DFT results

| Compound | Space group | Case | Method | Result |
|---|---|---|---|---|
| InSn3 | I-42d, tetragonal | face: (0 0 1) | a learned potential, on slabs that it relaxed and DFT didn't | average surface energy of the equilibrium crystal shape from slabs relaxed with a machine-learned potential rather than DFT 0.58 J/m²; percentage area of the dominant form in the equilibrium habit, from slabs optimised with a machine-learned interatomic potential and not DFT 14 %; equilibrium crystal shape (ECS) flatness (slabs relaxed by ML potential, not DFT) 1.05; elongation of the Wulff polyhedron based on surface slabs relaxed by a machine-learned force field instead of DFT 1; equilibrium morphology sphericity (slabs optimised by ML potential, not by DFT) 0.97; Wulff area fraction of {001} from slabs relaxed with a machine-learned potential and not with DFT 12 % |
| Bi4Ge3O12 | I-43d | - | a learned potential, on slabs that it relaxed and DFT didn't | average surface energy of the equilibrium crystal shape from slabs relaxed with a machine-learned potential rather than DFT 0.88 J/m²; percentage area of the dominant form in the equilibrium habit, from slabs optimised with a machine-learned interatomic potential and not DFT 97 %; equilibrium crystal shape (ECS) flatness (slabs relaxed by ML potential, not DFT) 1; elongation of the Wulff polyhedron based on surface slabs relaxed by a machine-learned force field instead of DFT 1; equilibrium morphology sphericity (slabs optimised by ML potential, not by DFT) 0.91 |
| Ca3Al2F12 | Ia-3d, cubic | - | a learned potential, on slabs that it relaxed and DFT didn't | average surface energy of the equilibrium crystal shape from slabs relaxed with a machine-learned potential rather than DFT 0.62 J/m²; percentage area of the dominant form in the equilibrium habit, from slabs optimised with a machine-learned interatomic potential and not DFT 63 %; equilibrium crystal shape (ECS) flatness (slabs relaxed by ML potential, not DFT) 1; elongation of the Wulff polyhedron based on surface slabs relaxed by a machine-learned force field instead of DFT 1; equilibrium morphology sphericity (slabs optimised by ML potential, not by DFT) 0.93 |
| Hg3Te2Cl2 | I213, cubic | - | a learned potential, on slabs that it relaxed and DFT didn't | average surface energy of the equilibrium crystal shape from slabs relaxed with a machine-learned potential rather than DFT 0.35 J/m²; percentage area of the dominant form in the equilibrium habit, from slabs optimised with a machine-learned interatomic potential and not DFT 84 %; equilibrium crystal shape (ECS) flatness (slabs relaxed by ML potential, not DFT) 1; elongation of the Wulff polyhedron based on surface slabs relaxed by a machine-learned force field instead of DFT 1; equilibrium morphology sphericity (slabs optimised by ML potential, not by DFT) 0.93 |
| Hf3TeSe | I4mm, tetragonal | - | a learned potential, on slabs that it relaxed and DFT didn't | average surface energy of the equilibrium crystal shape from slabs relaxed with a machine-learned potential rather than DFT 0.59 J/m²; percentage area of the dominant form in the equilibrium habit, from slabs optimised with a machine-learned interatomic potential and not DFT 71 %; equilibrium crystal shape (ECS) flatness (slabs relaxed by ML potential, not DFT) 4.88; elongation of the Wulff polyhedron based on surface slabs relaxed by a machine-learned force field instead of DFT 1; equilibrium morphology sphericity (slabs optimised by ML potential, not by DFT) 0.62 |
| rhombohedral LaNiO3 | - | - | a learned potential, on slabs that it relaxed and DFT didn't | average surface energy of the equilibrium crystal shape from slabs relaxed with a machine-learned potential rather than DFT 1.55 J/m²; percentage area of the dominant form in the equilibrium habit, from slabs optimised with a machine-learned interatomic potential and not DFT 42 %; equilibrium crystal shape (ECS) flatness (slabs relaxed by ML potential, not DFT) 1.01; elongation of the Wulff polyhedron based on surface slabs relaxed by a machine-learned force field instead of DFT 1; equilibrium morphology sphericity (slabs optimised by ML potential, not by DFT) 0.94 |
| K2Y5Bi4Se2 | R-3m, rhombohedral | - | a learned potential, on slabs that it relaxed and DFT didn't | average surface energy of the equilibrium crystal shape from slabs relaxed with a machine-learned potential rather than DFT 0.37 J/m²; percentage area of the dominant form in the equilibrium habit, from slabs optimised with a machine-learned interatomic potential and not DFT 55 %; equilibrium crystal shape (ECS) flatness (slabs relaxed by ML potential, not DFT) 2.69; elongation of the Wulff polyhedron based on surface slabs relaxed by a machine-learned force field instead of DFT 1; equilibrium morphology sphericity (slabs optimised by ML potential, not by DFT) 0.73 |
| Sc3AsTe | Pnma, orthorhombic | - | a learned potential, on slabs that it relaxed and DFT didn't | average surface energy of the equilibrium crystal shape from slabs relaxed with a machine-learned potential rather than DFT 1.19 J/m²; percentage area of the dominant form in the equilibrium habit, from slabs optimised with a machine-learned interatomic potential and not DFT 24 %; equilibrium crystal shape (ECS) flatness (slabs relaxed by ML potential, not DFT) 1.12; elongation of the Wulff polyhedron based on surface slabs relaxed by a machine-learned force field instead of DFT 1.03; equilibrium morphology sphericity (slabs optimised by ML potential, not by DFT) 0.96 |
| Ti5AlPb2 | P4/mmm, tetragonal | face: (0 0 1) | a learned potential, on slabs that it relaxed and DFT didn't | average surface energy of the equilibrium crystal shape from slabs relaxed with a machine-learned potential rather than DFT 1.30 J/m²; percentage area of the dominant form in the equilibrium habit, from slabs optimised with a machine-learned interatomic potential and not DFT 37 %; equilibrium crystal shape (ECS) flatness (slabs relaxed by ML potential, not DFT) 1.04; elongation of the Wulff polyhedron based on surface slabs relaxed by a machine-learned force field instead of DFT 1; equilibrium morphology sphericity (slabs optimised by ML potential, not by DFT) 0.95; Wulff area fraction of {001} from slabs relaxed with a machine-learned potential and not with DFT 16 % |
| WB6O12 | R-3, rhombohedral | - | a learned potential, on slabs that it relaxed and DFT didn't | average surface energy of the equilibrium crystal shape from slabs relaxed with a machine-learned potential rather than DFT 0.24 J/m²; percentage area of the dominant form in the equilibrium habit, from slabs optimised with a machine-learned interatomic potential and not DFT 99 %; equilibrium crystal shape (ECS) flatness (slabs relaxed by ML potential, not DFT) 1.16; elongation of the Wulff polyhedron based on surface slabs relaxed by a machine-learned force field instead of DFT 1; equilibrium morphology sphericity (slabs optimised by ML potential, not by DFT) 0.81 |
| Hf4Zr5 | P63/mmc, hexagonal | - | a learned potential, on slabs that it relaxed and DFT didn't | average surface energy of the equilibrium crystal shape from slabs relaxed with a machine-learned potential rather than DFT 2.00 J/m²; percentage area of the dominant form in the equilibrium habit, from slabs optimised with a machine-learned interatomic potential and not DFT 50 %; equilibrium crystal shape (ECS) flatness (slabs relaxed by ML potential, not DFT) 1; elongation of the Wulff polyhedron based on surface slabs relaxed by a machine-learned force field instead of DFT 1.02; equilibrium morphology sphericity (slabs optimised by ML potential, not by DFT) 0.97 |
| HfTi2In2C2 | R-3m | - | a learned potential, on slabs that it relaxed and DFT didn't | average surface energy of the equilibrium crystal shape from slabs relaxed with a machine-learned potential rather than DFT 1.30 J/m²; percentage area of the dominant form in the equilibrium habit, from slabs optimised with a machine-learned interatomic potential and not DFT 52 %; equilibrium crystal shape (ECS) flatness (slabs relaxed by ML potential, not DFT) 1.98; elongation of the Wulff polyhedron based on surface slabs relaxed by a machine-learned force field instead of DFT 1; equilibrium morphology sphericity (slabs optimised by ML potential, not by DFT) 0.80 |
| Ta3InC2 | P63/mmc | - | a learned potential, on slabs that it relaxed and DFT didn't | average surface energy of the equilibrium crystal shape from slabs relaxed with a machine-learned potential rather than DFT 2.45 J/m²; percentage area of the dominant form in the equilibrium habit, from slabs optimised with a machine-learned interatomic potential and not DFT 30 %; equilibrium crystal shape (ECS) flatness (slabs relaxed by ML potential, not DFT) 1; elongation of the Wulff polyhedron based on surface slabs relaxed by a machine-learned force field instead of DFT 1; equilibrium morphology sphericity (slabs optimised by ML potential, not by DFT) 0.94 |
| CaEr3Co7Si7 | P4/nmm, tetragonal | - | a learned potential, on slabs that it relaxed and DFT didn't | average surface energy of the equilibrium crystal shape from slabs relaxed with a machine-learned potential rather than DFT 1.15 J/m²; percentage area of the dominant form in the equilibrium habit, from slabs optimised with a machine-learned interatomic potential and not DFT 64 %; equilibrium crystal shape (ECS) flatness (slabs relaxed by ML potential, not DFT) 3.75; elongation of the Wulff polyhedron based on surface slabs relaxed by a machine-learned force field instead of DFT 1; equilibrium morphology sphericity (slabs optimised by ML potential, not by DFT) 0.70 |
| CsBiO3 | P63/mmc, hexagonal | - | a learned potential, on slabs that it relaxed and DFT didn't | average surface energy of the equilibrium crystal shape from slabs relaxed with a machine-learned potential rather than DFT 0.27 J/m²; percentage area of the dominant form in the equilibrium habit, from slabs optimised with a machine-learned interatomic potential and not DFT 62 %; equilibrium crystal shape (ECS) flatness (slabs relaxed by ML potential, not DFT) 1; elongation of the Wulff polyhedron based on surface slabs relaxed by a machine-learned force field instead of DFT 3.04; equilibrium morphology sphericity (slabs optimised by ML potential, not by DFT) 0.79 |
| Pd5ZnI | P4/mmm, tetragonal | face: (0 0 1) | a learned potential, on slabs that it relaxed and DFT didn't | average surface energy of the equilibrium crystal shape from slabs relaxed with a machine-learned potential rather than DFT 1.11 J/m²; percentage area of the dominant form in the equilibrium habit, from slabs optimised with a machine-learned interatomic potential and not DFT 34 %; equilibrium crystal shape (ECS) flatness (slabs relaxed by ML potential, not DFT) 1.6; elongation of the Wulff polyhedron based on surface slabs relaxed by a machine-learned force field instead of DFT 1; equilibrium morphology sphericity (slabs optimised by ML potential, not by DFT) 0.91; Wulff area fraction of {001} from slabs relaxed with a machine-learned potential and not with DFT 34 % |